r2SCAN+U gives the (001) surface plane of MoBaO₃ (space group C222₁) (top layer BaO₃, then Mo, from the bulk band edges) an ionization energy of 3.09 eV.